According to r2SCAN+D3, monoclinic MgF2·3H2O (space group C2/m) has a density of 1.89 g/cm³ and an energy above competing phases of 34 meV/atom.

According to r2SCAN+rVV10, tetragonal Cs3CdBrCl4 (space group I4/mcm) has an energy of formation of -1.99 eV per atom.

According to PBE, rhombohedral Sn3Ir2Se3 (space group R-3) has a volume of 23.7 Å³ per atom.

At the r2SCAN+U level, monoclinic CuVO2 (space group C2/c) shows a largest atomic moment of 1.52 μB, a magnetisation of 0.00 T and a lead of parallel spins over the best other order of -27 meV per magnetic atom.

At the r2SCAN+rVV10 level, monoclinic AgCuCl2 (space group P2/m) shows a volume of 20.8 Å³ per atom.

According to PBE, tetragonal Ca2MnAsCl3 (space group P4/mmm) has a net moment of 0.00 μB per atom.

According to PBEsol, hexagonal ZrCdZn (space group P6_3/mmc) has a volume of 18.5 Å³ per atom.

According to DD-r2SCANH, trigonal BeCO3 (space group P3_121) has a theoretical band gap of 10.65 eV.